Q: What does SevenNet-0 (machine-learned potential) give for Fe2PtNi5 in Pmmm (remark: without LO-TO splitting)?
A: The maximum zone-center phonon frequency (no LO-TO splitting) is 249 1/cm.

Task: estimate the PBE result for ordered W$_{0.5}$Mo$_{0.5}$N in P-3m1, trigonal (ε_[0001] = +1.5%, uniaxial).
Answer: cell volume per atom 10 A^3/atom